1. AlBaF6 (Fm-3m): r2SCAN meta-GGA formation energy -3.37 eV/atom
2. VSnCaF6 (P-31c): r2SCAN+U magnitude of the V spin magnetic moment with spin-orbit coupling 2.28 μ_B, net spin moment μ_S from a spin-orbit calculation 3.00 μB per formula unit
3. SnK2Sb2Se6 (P-3): r2SCAN+rVV10 formation energy -0.71 eV/atom
4. AlCr5Nb6 (Immm): r2SCAN meta-GGA volume per atom 15.1 Å³ per atom
5. AlKPo2 (I4/mcm): HSE06 hybrid DFT calculated direct gap E_g^dir 2.02 eV, calculated E_gap with SO coupling 1.25 eV, calculated spin-orbit-corrected direct band-gap energy 1.52 eV
6. AgSnNb2S4 (P-3m1): r2SCAN meta-GGA principal EFG component V_zz at the Ag site -18.9 ×10²¹ V/m², η_Q(Ag) 0.00, principal EFG component V_zz at the Sn site 14.2 ×10²¹ V/m², η_Q(Sn) 0.00, principal EFG component V_zz at the Nb site -4.71 ×10²¹ V/m², η_Q(Nb) 0.00
7. PbBiF7 (P21): r2SCAN shifted to the HSE06 gap refractive index for 589 nm light polarised parallel to the b-axis 1.74, 589 nm refractive index along an indicatrix axis inclined at 30° to a 1.75, refractive index at 589 nm at 41° to the c axis 1.78
8. InNpO4(OH)2 (P-1): r2SCAN meta-GGA principal EFG component V_zz at the H site 4.00 ×10²¹ V/m², η_Q(H) 0.08, magnitude of e²qQ/h at the H site 0.276 MHz, highest nuclear quadrupole resonance frequency of hydrogen 0.213 MHz
9. rubidium hexafluoroplumbate (P-3m1): r2SCAN meta-GGA principal EFG component V_zz at the Rb site -1.73 ×10²¹ V/m², η_Q(Rb) 0.00, magnitude of e²qQ/h at the Rb site 5.58 MHz, highest nuclear quadrupole resonance frequency of rubidium 2.79 MHz, principal EFG component V_zz at the Pb site 9.97 ×10²¹ V/m², η_Q(Pb) 0.00
10. GaAu2Y (P63/mmc): r2SCAN meta-GGA electronic density of states N(E_F) with SO coupling 0.47 per eV per atom
11. RbCl2F7 (P-1): r2SCAN meta-GGA principal EFG component V_zz at the Rb site 2.42 ×10²¹ V/m², η_Q(Rb) 0.26, magnitude of e²qQ/h at the Rb site 7.80 MHz, highest nuclear quadrupole resonance frequency of rubidium 3.94 MHz
12. SrGaF6 (Fm-3m): r2SCAN meta-GGA CIELAB lightness 17, CIE 1976 a* coordinate -18, colour coordinate b* 2, metric chroma C*_ab 18
13. NbW5 (Cmmm): r2SCAN meta-GGA electronic density of states N(E_F) with SO coupling 0.34 per eV per atom, cohesive energy E_c including the spin-orbit interaction 7.43 eV/atom
14. SnGaAu (P-1): r2SCAN meta-GGA 450 nm reflectance 70 %, 550 nm reflectance 70 %, 633 nm reflectance 70 %, 650 nm reflectance 70 %
15. Pt2MgSi (Cmcm): r2SCAN meta-GGA Pt–Si nearest-neighbor distance 2.42 Å, Mg–Si nearest-neighbor distance 2.81 Å
16. potassium dithiomolybdate (C2/c): r2SCAN+rVV10 G 9.6 GPa, tensile modulus 25.1 GPa, Poisson's ratio (μ) 0.31, crystallographic density D_x 2.86 g/cm3, K 20.1 GPa, elastic anisotropy index Aᵁ 1.5
17. Ag2MgF4 (Cmmm): r2SCAN meta-GGA first-order pressure coefficient of the electronic gap -9.4 meV/GPa, calculated derivative of the band gap with respect to ln V 0.62 eV, calculated derivative of the smallest direct gap with respect to ln V -1.11 eV, K 66.5 GPa
18. CaRh2Al (P4/mmm): r2SCAN meta-GGA CIELAB lightness 80, CIE 1976 a* coordinate -1, colour coordinate b* 8, metric chroma C*_ab 8
19. C4H8CaO10P2 (P2/c): r2SCAN+rVV10 b-axis electron effective mass 13 mₑ, effective mass of electrons along the crystallographic c axis 20 mₑ
20. C11H13CuNO6 (P21): r2SCAN+rVV10 calculated band gap E_g 1.75 eV
21. Sr2Pd3BiSb4 (P-4m2): r2SCAN+rVV10 400–700 nm absorption cross section per volume of a sphere in water in the small-particle limit 16 μm²/μm³, 700–1350 nm absorption cross section per volume of a sphere in water in the small-particle limit 7.4 μm²/μm³
22. Ag5PdTe6 (C2/m): r2SCAN+rVV10 principal EFG component V_zz at the Pd site -1.00 ×10²¹ V/m², η_Q(Pd) 0.14, magnitude of e²qQ/h at the Pd site 15.9 MHz, highest nuclear quadrupole resonance frequency of palladium 4.75 MHz
23. AlCu5Y6 (Cmmm): r2SCAN meta-GGA 11 component of the elastic stiffness tensor in Voigt notation 118 GPa, 12 component of the elastic stiffness tensor in Voigt notation 47.2 GPa, 13 component of the elastic stiffness tensor in Voigt notation 52.0 GPa, 22 component of the elastic stiffness tensor in Voigt notation 121 GPa, 23 component of the elastic stiffness tensor in Voigt notation 47.7 GPa, 33 component of the elastic stiffness tensor in Voigt notation 115 GPa
24. FrZnCmS3 (Cmcm): r2SCAN+rVV10 calculated band gap E_g 2.92 eV
25. In2Mg2La (P4/nmm): r2SCAN meta-GGA 5d-projected electron count per La site in the occupied bands 2.2, DOS-weighted average of E − E_F over occupied La 5d states -1.46 eV, 4f-projected electron count per La site in the occupied bands 0.1, DOS-weighted average of E − E_F over occupied La 4f states -0.99 eV, 5s-projected electron count per In site in the occupied bands 1.4, DOS-weighted average of E − E_F over occupied In 5s states -5.56 eV
26. BeCsAsO4 (Pna21): r2SCAN meta-GGA m_h* along a 2.7 mₑ, b-axis hole mass m_h,b 4.5 mₑ, c-axis hole effective mass 19 mₑ
27. CoSc2As2 (P63/mmc): r2SCAN meta-GGA density of states at the Fermi energy 0.18 per eV per atom
28. Tl2Cu(SeO3)2 (C2/m): r2SCAN+U+rVV10 6s-projected electron count per Tl site in the occupied bands 1.8, VBM-referenced center of mass of the occupied Tl 6s partial DOS -3.20 eV, 6p-projected electron count per Tl site in the occupied bands 0.7, VBM-referenced center of mass of the occupied Tl 6p partial DOS -3.20 eV, 3d-projected electron count per Cu site in the occupied bands 9.2, VBM-referenced center of mass of the occupied Cu 3d partial DOS -3.85 eV
29. Ti6ZnAs2 (P-62m): r2SCAN meta-GGA Bader volume averaged over Ti sites 12.5 Å^3, Bader volume averaged over Zn sites 20.9 Å^3, Bader volume averaged over As sites 24.1 Å^3
30. MgTiPdIn (P4mm): r2SCAN meta-GGA Ti–Pd nearest-neighbor distance 2.72 Å, Mg–Pd nearest-neighbor distance 2.74 Å, Ti–In nearest-neighbor distance 3.02 Å
31. GaCuNaF6 (C2/c): r2SCAN+U volume per atom 12.4 Å³ per atom
32. LaSrNaH6 (P3): r2SCAN meta-GGA electron effective mass 1.10 mₑ